Simulation summary

compound & system & theory & remark & shift in adsorption energy vs. the clean surface (positive if weaker) [eV] \\
\hline
Al(CH3)3 adsorbed on Ru(10-15) precovered with 5.9 Al per nm² & 1.35 nm² cell & optB88-vdW//rev-vdW-DF2 & the same calculation in rev-vdW-DF2 missed its lab check on clean surfaces; an adsorbed state may be short-lived; it may split as it lands; the clean surface was searched harder than the layer & 0.79 \\